OSG network (SiCOH) of composition Si$_{30}$C$_{10}$O$_{55}$H$_{30}$ with a third as many CH3 groups as silicon atoms, reaction Si-O + CH3OH → Si-OCH3 + H-O of one molecule with one Si-O bond, breaking one 1.63 Å bond, chosen for its low saddle-point energy, between an attacked Si with 4 O ligands and a leaving O linking 2 Si at an angle of 126°
functional: r2SCAN+rVV10
remark: this method missed its lab check on reaction energies; the glass is a bond-switching model
ΔE$_{rxn}$ (vs. free molecule + empty glass, negative = favourable): -0.35 eV

reaction Ir(MeCp)(chd)* → Ir(chd)* + (MeCp)* on Ir(100), chd: 1,3-cyclohexadiene
functional: optB88-vdW//rev-vdW-DF2
remark: this method puts whole depositions too far uphill; an adsorbate's ring lies on the surface, and has nearly left its metal
reaction energy relative to isolated adsorbed species, without coadsorbate interactions: -1.16 eV

otherwise clean Si$_{0.5}$Ge$_{0.5}$(001)-(2×1) strained to the Si lattice constant (−2.0%), reaction SnH2* → SnH* + H* (decomposition of an adsorbed fragment; the group's H moves to a surface Ge atom that is bonded to its site) bridging neighbouring atoms of two dimers in one row (Si and Si), surface cell area 2.36 nm²
functional: r2SCAN+rVV10
remark: not checked against measurements; a state with two lone dangling bonds may have a lower, spin-polarized form; one random arrangement of the alloy
reaction energy ΔE: -0.19 eV

reaction Al(CH$_{3}$)$_{2}$Cl$_{2}$* + Cu* → Al(CH$_{3}$)Cl$_{2}$* + Cu(CH$_{3}$)* on Al/Cu-terminated θ-CuAl$_{2}$(101)
functional: rev-vdW-DF2
remark: this method puts whole depositions too far uphill
reaction energy relative to isolated adsorbed species, without coadsorbate interactions: -0.12 eV

hydroxylated rutile SnO$_{2}$(110) with 4.7 terminal OH and 4.7 μ-OH per nm², reaction O-Sn(NMe2)3* → O-Sn(NMe2)(NMeCH2)* + HNMe2 (hydrogen transfer between ligands; following O-H* + Sn(NMe2)4 → O-Sn(NMe2)3* + HNMe2; the grafted Sn is bonded to one O and one OH of the surface), surface cell area 1.29 nm²
functional: RPBE//r2SCAN+rVV10
remark: not checked against measurements; a structure isn't fully relaxed; sensitive to the slab's thickness; the starting surface has a lower form
energy of reaction to the separated products, best of the sites examined: 0.76 eV

the reaction SiH3Cl* → SiH3* + Cl* on Ru/Si-terminated CsCl-type RuSi(110) precovered with 6.2 CO per nm², 0.97 nm² cell
functional: RPBE//rev-vdW-DF2
remark: not checked against measurements; it may split as it lands; the surface itself rearranges
reaction energy relative to isolated adsorbed species, without coadsorbate interactions: 0.07 eV

amorphous Hf2Si2O5N2, reaction Si-O + NH3 → Si-NH2 + H-O of one molecule with one Si-O bond, at one 1.61 Å bond picked for a low transition state, with the attacked Si bonded to 3 O and 1 N, and the leaving O to 1 Si and 1 Hf at an angle of 166° to the bond
functional: PBE0-D3(BJ) on r2SCAN+rVV10 geometries
remark: the same calculation in r2SCAN+rVV10 missed its lab check on reaction energies; a learned potential made the glass; other bonds change too; the search is unsure in glasses with a metal; the attacked bond doesn't fully break
ΔE$_{rxn}$ (vs. free molecule + empty glass, negative = favourable): 0.31 eV

the reaction CH3CH2I* → C2H5* + I* on Ru(0001) precovered with 5.9 CH3 per nm², 1.02 nm² cell
functional: r2SCAN+rVV10//rev-vdW-DF2
remark: not checked against measurements
reaction energy relative to isolated adsorbed species, without coadsorbate interactions: -1.75 eV

AlH(CH$_{3}$)$_{2}$(ads) → AlH(CH$_{3}$)(ads) + CH$_{3}$(ads) on Ni$_{2}$Al$_{3}$(10$\bar{1}$1) with Al termination
functional: RPBE//rev-vdW-DF2
remark: this method puts whole depositions too far uphill
reaction energy relative to isolated adsorbed species, without coadsorbate interactions: -0.50 eV

the reaction Al(N(CH3)2)2(Cp)* → Al(N(CH3)2)(Cp)* + N(CH3)2* on Al/Cu-terminated η2-CuAl(001) (axes b < c < a)
functional: RPBE//rev-vdW-DF2
remark: this method puts whole depositions too far uphill; an adsorbate's ring lies on the surface, and has nearly left its metal
reaction energy relative to isolated adsorbed species, without coadsorbate interactions: -0.19 eV

the reaction Al(Me-amd)(CH3)* → Al(CH3)* + Me-amd* on Al/Ru-terminated RuAl(110), Me-amd: N,N'-dimethylacetamidinate
functional: RPBE//rev-vdW-DF2
remark: this method puts whole depositions too far uphill
reaction energy relative to isolated adsorbed species, without coadsorbate interactions: -0.15 eV

cyclo[C(CHC)CH(O)CHCCH]* → CHCCHCH(O)CCHC* on Rh(100)
functional: RPBE//rev-vdW-DF2
remark: not checked against measurements
reaction energy relative to isolated adsorbed species, without coadsorbate interactions: -0.61 eV

adsorbate-free, SrO-terminated (001) slab of tetragonal SrTiO$_{3}$, etch step CCl4(g) → CCl3 (on 1 Sr) + Cl (on 2 Sr), where the CCl3 is held only through its Cl, with no bond from its C to the surface (CCl4 breaking its C-Cl bond), surface unit cell of 1.21 nm²
functional: HSE06-D3(BJ)//r2SCAN+rVV10
remark: not checked against measurements; the path was followed in a higher electronic state
reaction energy ΔE$_{r}$ from the isolated reactants to the product: 0.38 eV

β-Si$_{3}$N$_{4}$(0001) terminated with 6.0 NH$_{2}$ and 6.0 NH groups per nm², reaction N-H* + N-Al(NH2)2* → (N)2Al(NH2)* + NH3 (condensation; following N-H* + AlMe3 → N-AlMe2* + CH4 and then N-AlMe2* + NH3 → N-AlMe(NH2)* + CH4 and then N-AlMe(NH2)* + NH3 → N-Al(NH2)2* + CH4; the grafted Al is bonded to one N and two NH2 of the surface), 1.50 nm² surface cell
functional: rev-vdW-DF2//r2SCAN+rVV10
remark: not checked against measurements
energy of the separated products relative to the initial state: 1.13 eV
reaction energy at the most stable site found, to the separated products: 0.29 eV
ΔE$_{r}$ to the adsorbed state, before desorption: 0.45 eV
ΔE for desorption of the volatile product: 0.68 eV

the reaction Hf(CH3O)(MeCp)2(NH)* → Hf(CH3O)(MeCp)2N* + H* on Hf/N-terminated HfN(100)
functional: RPBE//rev-vdW-DF2
remark: this method puts whole depositions too far uphill
reaction energy relative to isolated adsorbed species, without coadsorbate interactions: -0.67 eV

the reaction MoO2I2* → MoOI2* + O* on Mo/Si-terminated tetragonal MoSi2(110)
functional: rev-vdW-DF2
remark: this method puts whole depositions too far uphill
reaction energy relative to isolated adsorbed species, without coadsorbate interactions: -0.31 eV

SiH$_{2}$I$_{2}$* → SiHI$_{2}$* + H* on Si-terminated TaSi$_{2}$(10$\bar{1}$2) with 11.8 Si/nm² preadsorbed, 1.53 nm² surface supercell
functional: optB88-vdW//rev-vdW-DF2
remark: not checked against measurements
reaction energy relative to isolated adsorbed species, without coadsorbate interactions: -1.11 eV

Si(110):H (1 H per top Si), etch step (*Si)(*SiH)2SiI + I2(g) → (*SiH)2SiI2 + *SiI (I2 breaking the Si-Si back bond), 1.25 nm² supercell
functional: rev-vdW-DF2//r2SCAN+rVV10
remark: not checked against measurements; a ligand bridges two atoms, which the equation doesn't show; other bonds change too
energy of the product state with respect to the non-interacting reactants: 0.48 eV

OH-covered a-SiO$_{2}$ with 4.1 OH nm⁻², reaction O-H* + O-AlBr2* → (O)2AlBr* + HBr (later ligand exchange; following O-H* + AlBr3 → O-AlBr2* + HBr; the grafted Al is bonded to one O and one OH of the surface), surface cell area 1.45 nm²
functional: RPBE//r2SCAN+rVV10
remark: not checked against measurements; one patch of a glass that a learned potential made; other bonds change too
E$_{rxn}$ to fully separated products: 1.30 eV
energy of reaction to the adsorbed products (desorption not included): 0.95 eV
energy cost of desorbing the gaseous product from the surface: 0.35 eV

amorphous phase of InGaZnO$_{4}$, reaction Ga-O + NH3 → Ga-NH2 + H-O of one molecule with one Ga-O bond, single reaction site chosen for low E$_{product}$, 1.85 Å bond, first shell of attacked Ga: 5 O, of leaving O: 1 Ga and 2 In, θ at O = 97° and 150° relative to the bond
functional: rev-vdW-DF2 on r2SCAN+rVV10 geometries
remark: the same calculation in r2SCAN+rVV10 missed its lab check on reaction energies; a learned potential made the glass; other bonds change too; the search is unsure in glasses with a metal; the attacked bond doesn't fully break; includes a lasting rearrangement of the glass
ΔE$_{rxn}$ (vs. free molecule + empty glass, negative = favourable): 0.18 eV

reaction Al(C2H5)(MeCp)* → Al(C2H5)* + (MeCp)* on Al-terminated D023-ZrAl3(110)
functional: RPBE//rev-vdW-DF2
remark: this method puts whole depositions too far uphill
reaction energy relative to isolated adsorbed species, without coadsorbate interactions: -0.49 eV

splitting of W(C$_{6}$H$_{6}$)$_{2}$* into co-products W(C$_{6}$H$_{6}$)* and C$_{6}$H$_{6}$* on the (110) face of tungsten
functional: RPBE//rev-vdW-DF2
remark: this method puts whole depositions too far uphill; an adsorbate's ring lies on the surface, and has nearly left its metal
reaction energy relative to isolated adsorbed species, without coadsorbate interactions: -3.40 eV

the reaction MoOI* → MoO* + I* on Si-terminated Mo5Si3(110)
functional: rev-vdW-DF2
remark: this method puts whole depositions too far uphill
reaction energy relative to isolated adsorbed species, without coadsorbate interactions: 0.33 eV

reaction Ni(CH2CHCH2)(Cp)* → Ni(CH2CHCH)(Cp)* + H* on Ni/Si-terminated NiSi(010) (axes b < a < c)
functional: r2SCAN+rVV10//rev-vdW-DF2
remark: this method puts whole depositions too far uphill; an adsorbate's ring lies on the surface, and has nearly left its metal
reaction energy relative to isolated adsorbed species, without coadsorbate interactions: -0.80 eV